strontium sulfoapatite (Sr₁₀(PO₄)₆S) was studied in HSE06, where its high-frequency dielectric constant equals 2.78, its RI equals 1.67, its birefringence equals 0.006, its normal-incidence reflectance below the band gap equals 0.063 and its clamped-ion polarisability equals 53.7 Å³ per formula unit.